Simulation summary

crystal & symmetry & method & result \\
\hline
CdBaS$_{2}$ & Pnma & r²SCAN+rVV10 & energy above the convex hull 12 meV/atom; E$_{coh}$ 4.06 eV per atom; density 4.95 g/cm³ \\
Sn$_{2}$IrRuMg$_{4}$ & P$\bar{6}$m2 & r2SCAN & interband contribution to ε$_{2}$ at 3 eV 7.8; interband contribution to ε$_{2}$ at 5 eV 8.7 \\
Cu$_{9}$MgSb$_{2}$ & R$\bar{3}$m & r2SCAN & absolute value of eQV_zz/h at the antimony nucleus 47.7 MHz; highest nuclear quadrupole resonance frequency of antimony 14.3 MHz \\
La2MnGaO6 & P21/c & r²SCAN+U & absolute value of eQV_zz/h at the manganese nucleus 25.5 MHz; highest nuclear quadrupole resonance frequency of manganese 7.57 MHz; EFG V$_{zz}$ (Ga) -5.93 ×10²¹ V/m²; EFG asymmetry (Ga) 0.13; absolute value of eQV_zz/h at the gallium nucleus 24.5 MHz; highest nuclear quadrupole resonance frequency of gallium 12.3 MHz \\